Simulation summary

## monoclinic CuO
B3LYP results
Cu spin moment: 0.67 Bohr magnetons
measured: ordered moment 0.65 μB (for Cu)